| Formula | Case | Theory | Remark | Result |
|---|---|---|---|---|
| amorphous InGaZnO4 | Zn atom (bonded to 3 O and 1 H; to 4 O without the defect; 1.75 Å from the defect) at interstitial H (charge -1; as H on metal; nearest metals Ga at 1.6 Å, Zn at 1.7 Å, In at 2.9 Å, Zn at 3.0 Å and Zn at 3.5 Å) | LAK on r2SCAN geometries | such values missed their lab check; a learned potential made the glass; usually not the lowest form at this charge; includes a lasting rearrangement of the glass | quadrupole coupling C_Q of ⁶⁷Zn -24.8 MHz |
| amorphous 1:1:4 indium-gallium-zinc oxide | Zn atom (bonded to 4 O; 3.59 Å from the defect) at interstitial H (charge -1; as H on metal; nearest metals Zn at 1.7 Å, Zn at 1.8 Å, Zn at 2.4 Å, Zn at 2.6 Å and Zn at 2.6 Å) | HSE06 on r2SCAN geometries | such values missed their lab check; a learned potential made the glass; usually not the lowest form at this charge | quadrupole coupling C_Q of ⁶⁷Zn 17.1 MHz |
| amorphous oxide of In and Zn in the atomic ratio 1:3 | Zn atom (bonded to 5 O; to 4 O without the defect; 2.09 Å from the defect) at an O vacancy (charge +2; the missing O was bonded to 1 In and 3 Zn; nearest metals Zn at 2.1 Å, In at 2.2 Å, Zn at 2.3 Å, Zn at 2.4 Å and In at 3.4 Å) | HSE06 on r2SCAN geometries | such values missed their lab check; a learned potential made the glass; includes a lasting rearrangement of the glass | quadrupole coupling C_Q of ⁶⁷Zn -23.8 MHz |
| amorphous 1:1:2 indium-gallium-zinc oxide | Zn atom (bonded to 4 O; 3.82 Å from the defect) at an O vacancy holding one H (charge +1; as H on metal; the missing O was bonded to 1 In and 3 Zn; nearest metals Zn at 1.8 Å, In at 2.1 Å, Zn at 2.3 Å, Zn at 2.5 Å and Zn at 3.6 Å) | r2SCAN | such values missed their lab check; a learned potential made the glass | quadrupole coupling C_Q of ⁶⁷Zn 25.9 MHz; field-gradient asymmetry η 0.71 |